| formula | case | theory | result |
|---|---|---|---|
| Si–Cu pair (neutral atoms, isolated) | lowest electronic state found, spin-unrestricted | scalar-relativistic r²SCAN | ⟨S²⟩ value at R = 1.1 Å 3.76; ⟨S²⟩ value at R = 1.2 Å 3.76; ⟨S²⟩ value at R = 1.3 Å 3.76; ⟨S²⟩ value at R = 1.4 Å 3.76; ⟨S²⟩ value at R = 1.5 Å 0.76; ⟨S²⟩ value at R = 1.6 Å 0.76 |
| Cl–Sn pair (neutral atoms, isolated) | lowest electronic state found, spin-unrestricted | scalar-relativistic r²SCAN | ⟨S²⟩ value at R = 0.6 Å 0.83; ⟨S²⟩ value at R = 0.7 Å 0.76; ⟨S²⟩ value at R = 0.8 Å 0.76; ⟨S²⟩ value at R = 0.9 Å 0.76; ⟨S²⟩ value at R = 1 Å 0.76; ⟨S²⟩ value at R = 1.1 Å 0.76 |
| Co–I pair (neutral atoms, isolated) | lowest electronic state found, spin-unrestricted | scalar-relativistic r²SCAN | ⟨S²⟩ value at R = 1.3 Å 2.01; ⟨S²⟩ value at R = 1.4 Å 2.01; ⟨S²⟩ value at R = 1.5 Å 2.01; ⟨S²⟩ value at R = 1.6 Å 2.01; ⟨S²⟩ value at R = 1.8 Å 2.01; ⟨S²⟩ value at R = 2 Å 2.01 |
| Ba–Ta pair (neutral atoms, isolated) | lowest electronic state found, spin-unrestricted | scalar-relativistic r²SCAN | ⟨S²⟩ value at R = 1.5 Å 3.76; ⟨S²⟩ value at R = 1.6 Å 3.77; ⟨S²⟩ value at R = 1.8 Å 3.78; ⟨S²⟩ value at R = 2 Å 8.79; ⟨S²⟩ value at R = 2.2 Å 8.81; ⟨S²⟩ value at R = 2.4 Å 8.82 |